Simulation summary

ensemble Monte Carlo (on r2SCAN's valleys corrected by HSE06) run on gallium(III) sulfide (Imm2, #44), bands: hse06, direction: fastest, kelvin: 600, field: 100, length: 50 finished: maximum of the electron velocity–field curve at 600 K = 0.97 10⁷ cm/s, electric field to reach 90% of the maximum electron drift velocity at 600 K = 73 kV/cm, 600 K electron velocity roll-off from the peak field E_p to 2E_p = 15 %, electron drift velocity at 100 kV/cm and 600 K = 0.97 10⁷ cm/s, average energy per electron at 600 K in an electric field of 100 kV/cm = 0.252 eV, mean electron velocity over the first 50 nm of travel (E = 100 kV/cm, T = 600 K) = 1.10 10⁷ cm/s